| Crystal | Functional | Formation energy E_f of the most favorable swap defect between two different elements [eV] |
|---|---|---|
| spinel CdSc2Se4 | DFT-r2SCAN | 1.28 |